Calculated properties

PdAu [R-3m], +0.8% biaxial epitaxial strain on (0001), i.e. {111} referred to the cubic parent cell; LDA; N(E) within ~0.4 eV of EF: 0.641 states/eV per atom
zinc-blende SiGe [F-43m], (110) surface, 4.0 Å film, hydrogen-capped; HSE06; theoretical lowest direct bandgap: 2.901 eV
Bi4Sb4SeSTe10 [P1]; GLLB-SC; conduction-band effective mass: 0.31 mₑ
AuBi2, (111) film, about 8 Å thick, with Sn for the outermost Bi; r2SCAN+rVV10 (remark: doubtful); N(E) within ~0.2 eV of EF: 0.253 states/eV per atom
HfGe2SiO8 [Cmmm], neutral point defect v(O) (next to 1 Ge, 1 Hf and 1 Si), supercell size: 24 atoms, reference: pure elements; PBEsol; ΔEf: 4.61 eV
Sn2GeSiO8 [C2]; mBJ (remark: doubtful); directionally averaged hole effective mass (harmonic mean): 7.779 mₑ
Pb2SnS2Se [Cm]; PBE; Debye characteristic temperature from elastic data: 199.3 K
Li2CuSb [F-43m], neutral point defect v(Li) (next to 4 Li and 4 Sb), supercell size: 32 atoms; PBEsol; theoretical maximum bandgap in the neighbourhood of the Fermi energy: 0.432 eV; theoretical energy gap between occupied and unoccupied states: 0.000 eV